crystal; space group; case; method; remark; computed bandgap [eV]
HgCd2SeTe2(010) surface; Cmc2_1; film 3.9 angstroms in thickness; HSE12; -; 2.50
Sc4PS4; I4/m; (110) surface, 17.3 Å film; DFT-r2SCAN; -; 0.00
NaNiO2; Pmmn; (100) surface, 11.2 Å film; DFT-HSE06; doubtful; 1.13
CuSr2; -; thin (110)-oriented layer, approx. thickness 8 Å, Pd instead of the outermost Cu; EV93; -; 0.00
Ca2Mg3Y; P4/mmm; (110) surface, 5.4 Å film; HISS; -; 0.00
CrMo; -; thin (110)-oriented layer, film thickness ~10 Å; DFT-HSE06; -; 0.00
Zr5In; Cmmm; (010) surface, 13.6 Å film; DFT-r2SCAN; -; 0.00
Au2NiMg4(10-10) surface; R-3m; film 5.2 angstroms in thickness; HSEsol; -; 0.00
Ir8Ag5Rh; Amm2; -; DFT-HSE06; -; 0.00
CoLa4Cl5(100) surface; C2/m; film 16.0 angstroms in thickness; DFT-r2SCAN; -; 0.35
PdIrHfSc(110) surface; F-43m; film 6.9 angstroms in thickness; vdW-DF-C09; -; 0.00
Re2SSeTe2; P-1; ultrathin sheet, thickness of 3 layers; rVV10; -; 0.77
Au2PdMg4(0001) surface; R-3m; film 7.3 angstroms in thickness; HSEsol; -; 0.00
Al4CrMn3B4; Cm; -; DFT-HSE06; -; 0.00
Zn3MgSeTe3(010) surface; Cm; film 10.7 angstroms in thickness; HISS; -; 3.06
Ti2Ta5; I4/mmm; (100) surface, 4.9 Å film; DFT-r2SCAN; -; 0.00
InAgMg2Se4(010) surface; Cm; film 4.3 angstroms in thickness; HISS; -; 3.18
SiGe5C4; Cm; -; DFT-r2SCAN; -; 0.00
TiZrSi2O8; I-4m2; -; DFT-HSE06; -; 4.27
Zn2Zr4S; C2/m; -; HSEsol; -; 0.00
AlRu4Nb3(110) surface; P4/mmm; film 10.8 angstroms in thickness; DFT-PBEsol; -; 0.00
Ga2In3P4Sb(11-20) surface; R3m; film 6.2 angstroms in thickness; N12-SX; -; 1.04
LaCsTe2(11-20) surface; R-3m; film 4.7 angstroms in thickness; DFT-PBEsol; -; 2.34
PdRu4Ti5; P4/mmm; -; DFT-HSE06; -; 0.00
Ti3Cu4Ge2; P-62m; (10-10) surface, 15.9 Å film; DFT-HSE06; -; 0.00
TiHf3As4(11-20) surface; P3m1; film 5.6 angstroms in thickness; DFT-PBEsol; -; 0.00
Pb8Cd2SeS5Te4; Cm; -; r2SCAN+rVV10; doubtful: the cells may differ in a second way, such as a distortion that only some of them made, so their differences needn't come from the stated change; 0.94
AgK4Cl5(100) surface; I4; film 9.5 angstroms in thickness; N12-SX; -; 4.28
Sc4IrCoNi2; R-3m; (11-20) surface, 4.4 Å film; DFT-HSE06; -; 0.00
Zn2Ti3O; -; thin (001)-oriented layer, ≈8-Å-thick layer, indices in the ordered crystal's lattice basis; DFT-HSE06; -; 0.00
YAP (AlYO3); -; -; HSE12; -; 7.97
Al4RhY2Ge2(100) surface; I4/mmm; film 8.3 angstroms in thickness; HISS; -; 0.00